DFT results

* 3R-copper indium oxide: DFT-PBEsol energy of formation -1.16 eV/atom
* CdZnO2 (space group P3m1), +0.75% biaxial strain in the (0001) plane: DFT-PBEsol volume 14.0 Å³/atom
* MoSeTe (space group #164): DFT (LDA) volume 21.7 Å³/atom
* Pb$_{2}$HfTaO$_{6}$ (space group #123): revPBE density of states within about 0.2 eV of the Fermi level 0.332 states/eV per atom